GGA-PBEsol gives Ti2FeIr2CoAl2 (P-4m2) a magnetic moment of 0.1 μB per atom.